orthorhombic Rb2Mg3Te4 (C222) by r2SCAN+rVV10 → magnetic moment 0.00 Bohr magnetons per atom
hexagonal RaVO3 (P63/mmc) by r2SCAN meta-GGA → magnetic moment 0.20 Bohr magnetons per atom